When monoclinic CoIrPt4 (space group C2/m, #12) is calculated with DFT (PBEsol), the mean bond length at the Co site for 12-fold coordination is 2.717 Å.